Calculated properties

Task: estimate the GGA-PBEsol result for Si2CO6 (#5) ((001) biaxial strain, ε = +0.5%).
Answer: longest distance from C to its first shell of neighbours 1.390 Å and strain normal to the (001) plane -0.282 %

Task: estimate the GGA-PBEsol result for GeSi7C2 (#44) (6 GPa).
Answer: longest distance from C to its first shell of neighbours 1.916 Å and change in volume -12.24 %

Task: estimate the HSE06+D3 result for C4H5N3O2 (#1) (4 GPa).
Answer: longest distance from C to its first shell of neighbours 1.397 Å and change in volume -15.60 %

Q: What does HSE06+D3 give for C13H10N4O5 (#5) ((010) biaxial strain, ε = -1.5%)?
A: The longest distance from C to its first shell of neighbours is 1.453 Å and the strain normal to the (010) plane is 1.171 %.

Task: estimate the HSE06+D3 result for C7H6Cl4N2O2 (#9) (8 GPa).
Answer: longest distance from C to its first shell of neighbours 1.539 Å and change in volume -23.98 %

Task: estimate the r²SCAN+D3(BJ) result for C14H4S12 (P-1) (at 6 GPa).
Answer: longest distance from C to its first shell of neighbours 1.350 Å and change in volume -19.29 %

Task: estimate the r²SCAN+D3(BJ) result for C3H6N8 (#2) (1.5 GPa).
Answer: longest distance from C to its first shell of neighbours 1.386 Å and change in volume -5.688 %

Task: estimate the r2SCAN meta-GGA result for Sn3Si3C4Ge2 (#8) ((001) biaxial strain, ε = -0.8%).
Answer: longest distance from C to its first shell of neighbours 2.360 Å and strain normal to the (001) plane 0.358 %

Task: estimate the HSE06+D3 result for C4H6Cl10Ge4 (#2) (uniaxial strain ε = -0.5% along [010]).
Answer: longest distance from C to its first shell of neighbours 1.097 Å and mean transverse strain -0.141 %

Q: What does r²SCAN+D3(BJ) give for C13H9NSe (#19) (1 GPa)?
A: The longest distance from C to its first shell of neighbours is 1.447 Å and the change in volume is -6.794 %.

Task: estimate the r2SCAN meta-GGA result for UVC2 (#62) (uniaxial strain ε = +0.75% along [001]).
Answer: longest distance from C to its first shell of neighbours 2.449 Å and mean transverse strain -0.226 %

Task: estimate the r²SCAN+D3(BJ) result for C2H6Br2SSe (#14) (1.5 GPa).
Answer: longest distance from C to its first shell of neighbours 1.090 Å and change in volume -9.183 %

Q: What does r²SCAN+D3(BJ) give for C14H14B2N2O12Pt (#2) (1.5 GPa)?
A: The longest distance from C to its first shell of neighbours is 1.578 Å.

Task: estimate the HSE06+D3 result for C18H14O2Se2 (#2) ((001) biaxial strain, ε = -1.5%).
Answer: longest distance from C to its first shell of neighbours 1.423 Å and strain normal to the (001) plane 1.681 %

Task: estimate the r²SCAN+D3(BJ) result for C6H4S4 (#2) (1.5 GPa).
Answer: longest distance from C to its first shell of neighbours 1.351 Å and change in volume -8.974 %

Q: What does r2SCAN meta-GGA give for Nb8Sn3AuC4 (#44) (1.5 GPa)?
A: The longest distance from C to its first shell of neighbours is 2.205 Å and the change in volume is -0.838 %.